First-principles data

amorphous Hf0.5Zr0.5O2 on amorphous SiO2, Zr atom (bonded to 7 O at 2.04 to 2.36 Å; 0.3 Å into the amorphous Hf0.5Zr0.5O2 from the interface) in a stack / DFT-HSE06 (remark: one small model of the interface) / Zr IAO charge (ground state): 1.69 e
Hf$_{0.5}$Zr$_{0.5}$O$_{2}$/SiO$_{2}$/Si(001), Zr atom (bonded to 6 O at 1.98 to 2.39 Å; 3.7 Å into the amorphous Hf0.5Zr0.5O2 from the SiO2/Hf0.5Zr0.5O2 interface nearest the channel's lower face) in a stack / DFT-HSE06 (remark: one small model of the interface) / Zr IAO charge (ground state): 1.62 e
a-ZrO$_{2}$/a-Al$_{2}$O$_{3}$ stack, Zr atom (bonded to 7 O at 2.02 to 2.43 Å; 0.4 Å into the amorphous ZrO2 from the interface) in a stack / DFT-HSE06 (remark: one small model of the interface) / Zr IAO charge (ground state): 1.65 e
o-Hf$_{0.5}$Zr$_{0.5}$O$_{2}$(100) on a-Al$_{2}$O$_{3}$, Zr atom (bonded to 7 O at 2.04 to 2.33 Å; 6.4 Å into the orthorhombic Hf0.5Zr0.5O2 from the interface) in a stack / DFT-HSE06 (remark: one small model of the interface; the alloy is an ordered stand-in) / Zr IAO charge (ground state): 1.62 e